Computed values

Crystal	Symmetry	Functional	E(VB) − E(VB−1) [eV]
KCa(NH2)3	P21/c	DFT (r2SCAN)	0.00
K<sub>2</sub>NaAlP<sub>2</sub>	Ibam	r2SCAN+rVV10	0.28